Computed values

bixbyite In2O3 in Ia-3, Ga–vacancy defect pair (GaIn–VIn), charge 0, spin 1/2, on the In site with 6 O at a mean 2.19 Å and the In site with 6 O at a mean 2.19 Å, about C1 symmetry, nucleus: In with 6 O at 2.10 to 2.47 Å, 3.33 Å from the atom with the most spin
functional: PBEsol on HSE06 geometries
remark: the isotropic part lacks core polarization
¹¹⁵In isotropic hyperfine constant: -29.2 MHz
b(¹¹⁵In) (A∥ = a + 2b): 0.79 MHz

GaInO4Zn in P2/m, Zn–Zn defect pair (ZnGa–ZnGa), Ga and Zn ordered in rows, charge 0, spin 1, about C2h symmetry, nucleus: In with 6 O at 2.15 to 2.21 Å, 4.62 Å from the atom with the most spin, mean of 4 alike
functional: r²SCAN on HSE06 geometries
remark: the isotropic part lacks core polarization
¹¹⁵In isotropic hyperfine constant: -11.3 MHz
b(¹¹⁵In) (A∥ = a + 2b): 0.18 MHz